{"compound": "GaBAs2", "space_group": "R3m", "method": "HSEsol", "theoretical E_g^dir [eV]": 1.058}
{"compound": "Gd2O3 (gadolinia)", "space_group": "P-3m1", "system": "at the lattice parameters of La2O3", "method": "PBE0", "net magnetization [Bohr magnetons per atom]": 2.8}
{"compound": "ZrMoN2", "space_group": "R-3m", "system": "at 5 GPa", "method": "DFT-r2SCAN", "relative volume variation [%]": -1.629}
{"compound": "ordered Sn0.75Ge0.25O2", "space_group": "Immm", "system": "+1.5% biaxial (100) strain at constant perpendicular cell length", "method": "vdW-DF-C09", "theoretical energy band gap [eV]": 0.5}
{"compound": "PtVCa2O6", "space_group": "C2/m", "method": "PET-OMat-S (machine-learned potential)", "compression modulus [GPa]": 152}
{"compound": "rock-salt niobium nitride", "system": "under 10 GPa pressure", "method": "DFT-PBEsol", "a-axis lattice constant [angstrom]": 4.341, "D_calc [g/cc]": 8.680, "average nearest-neighbor distance [angstrom]": 2.171, "average distance from the Nb site to its 6 nearest neighbors [angstrom]": 2.171, "experiment": "NbN (NaCl type, Fm-3m) at ambient pressure: density 8.4 g/cm³; NbN (fcc, Fm-3m) at ambient pressure: a = 4.388 Å"}
{"compound": "2H-aluminum nitride", "method": "DFT-r2SCAN", "theoretical E_g^dir [eV]": 4.898, "experiment": "band gap 6.2 eV (wurtzite, 298 K)"}
{"compound": "ordered Ti0.5Zr0.5S2", "space_group": "P3m1", "system": "uniaxial [11-20] strain of -0.75%", "method": "PBE+D3(BJ)", "volume per atom [Å³/atom]": 20}
{"compound": "ordered Sn0.5Ge0.5S", "space_group": "Cm", "system": "under biaxial strain of +1.5% in the (001) plane", "method": "MACE-MPA-0 (machine-learned potential)", "volume per atom [Å³/atom]": 23}
{"compound": "Nb8As3P5", "space_group": "Cm", "system": "+3% biaxial strain in the (001) plane, other dimensions held", "method": "PET-OMat-S (machine-learned potential)", "strain energy [meV/atom]": 34.58, "average in-plane stress (σ_xx + σ_yy)/2 (tensile > 0) [GPa]": 10.25}
{"compound": "Rb2Te (rubidium telluride)", "space_group": "P63/mmc", "system": "under 1.5 GPa pressure", "method": "SCAN", "hole conductivity effective mass (directional harmonic mean) [mₑ]": 0.468}
{"compound": "PdNiGe2", "space_group": "P21/m", "system": "-0.5% biaxial strain in the (001) plane", "method": "DFT-PBE", "DOS near E_F (about ±0.2 eV) [states/eV per atom]": 0.374, "strain energy [meV/atom]": 0.457, "average in-plane stress (σ_xx + σ_yy)/2 (tensile > 0) [GPa]": -0.848}
{"compound": "Fe11Cr6C5", "space_group": "C2/m", "method": "DFT-PBE", "formation energy per atom [eV per atom]": 0.0}
{"compound": "ScRuLa2O6", "space_group": "I4/m", "method": "DFT-PBEsol", "net magnetization [Bohr magnetons per atom]": 0.1}
{"compound": "1T-TaTe2", "space_group": "P-3m1", "method": "PET-OMAD-S (machine-learned potential)", "remark": "doubtful: it includes the strain energy of another functional's geometry", "formation energy per atom [eV per atom]": -0.3}
{"compound": "ordered Sr2AsCl0.2Br0.8", "space_group": "R-3m", "method": "DFT-PBEsol", "remark": "doubtful", "electron band mass [mₑ]": 0.41}
{"compound": "IrCu", "space_group": "P-6m2", "method": "DFT-PBEsol", "D_calc [g/cc]": 16.27, "average nearest-neighbor distance [angstrom]": 2.632, "a-axis lattice constant [angstrom]": 2.653, "cell parameter along the c axis [angstrom]": 4.282, "average distance from the Cu site to its 12 nearest neighbors [angstrom]": 2.643}
{"compound": "NbTa5", "space_group": "P2/m", "system": "uniaxially strained by +2.4% along [001], zero transverse strain", "method": "revPBE", "N(E_F) [states/eV per atom]": 1.282}
{"compound": "CrNaK4O4", "space_group": "Pmmn", "method": "DFT-r2SCAN", "maximum local spin moment [μB]": 2.730}
{"compound": "Sr2ZrTaO6", "space_group": "P4/mmm", "method": "SevenNet-0 (machine-learned potential)", "compression modulus [GPa]": 160}
{"compound": "ordered Cd0.5Zn0.5Te", "space_group": "R3m", "method": "bond-order (force field)", "lowest zone-center optical phonon frequency (negative if imaginary) [cm^-1]": 62.17}
{"compound": "Ba2BiTaO6", "space_group": "R-3", "method": "PET-OMAD-S+D3(BJ) (machine-learned potential)", "volume per atom [Å³/atom]": 15}
{"compound": "Al4Ni12Mg13", "space_group": "I-43m", "method": "DFT-PBE", "net magnetization [Bohr magnetons per atom]": 0.0}
{"compound": "NaBiS2 (sodium bismuth sulfide)", "space_group": "R-3m", "system": "under biaxial strain of -1.6% in the (0001) plane", "method": "PET-MAD-S 1.6 (machine-learned potential)", "strain energy [meV/atom]": 3.752, "average in-plane stress (σ_xx + σ_yy)/2 (tensile > 0) [GPa]": -1.589}
{"compound": "Ga3PAsSb", "space_group": "P3m1", "system": "at the lattice parameters of In3PAsSb", "method": "PET-OMat-S (machine-learned potential)", "remark": "without LO-TO splitting", "ω_max(Γ) [cm^-1]": 263}
{"compound": "half-Heusler AlLiGe", "method": "MACE-MPA-0 (machine-learned potential)", "lowest zone-center optical phonon frequency (negative if imaginary) [cm^-1]": 257.7}
{"compound": "C3Ge2Si", "space_group": "P3m1", "method": "DFT (LDA)", "volume per atom [Å³/atom]": 11}
{"compound": "perovskite calcium hafnate", "system": "under biaxial strain of +0.5% in the (100) plane", "method": "DFT-PBE", "hole conductivity effective mass (directional harmonic mean) [mₑ]": 0.881}
{"compound": "AlGa2P3", "space_group": "P3m1", "system": "on the lattice of AlGa2As3", "method": "DFT-r2SCAN", "C33 [GPa]": 130.4, "C44 [GPa]": 44.82, "Voigt-Reuss-Hill Poisson ratio ν_VRH": 0.138, "longitudinal wave velocity of the polycrystalline aggregate [km s⁻¹]": 6.100, "transverse wave speed c_T in a polycrystalline solid [km s⁻¹]": 3.952, "θ_D from elastic constants [K]": 455.1}
{"compound": "Ga3AsSb2", "space_group": "Imm2", "system": "-2.4% uniaxial strain along [100], other dimensions held", "method": "PET-OMAD-S (machine-learned potential)", "remark": "without LO-TO splitting", "ω_max(Γ) [cm^-1]": 252}
{"compound": "TaVO4", "space_group": "Cmmm", "method": "DFT-PBE", "volume per atom [Å³/atom]": 11}
{"compound": "Au3Cl2Br", "space_group": "Immm", "method": "PET-OMat-S (machine-learned potential)", "remark": "without LO-TO splitting", "ω_max(Γ) [cm^-1]": 156}